DFT results

| Formula | Space group | Theory | Result | measured |
|---|---|---|---|---|
| CsAsO3 | Cmce | r²SCAN | D_calc 3.74 g/cc; energy above the lowest-energy combination of other phases 32 meV per atom; cohesive energy (E_coh) 4.06 eV/atom | - |
| Rh2P | Fm-3m | r²SCAN | D_calc 9.42 g/cc; energy above the lowest-energy combination of other phases -214 meV per atom; cohesive energy (E_coh) 5.60 eV/atom; total density of states (TDOS) at EF 0.30 per eV per atom | density 9.13 g/cm³ (cubic) |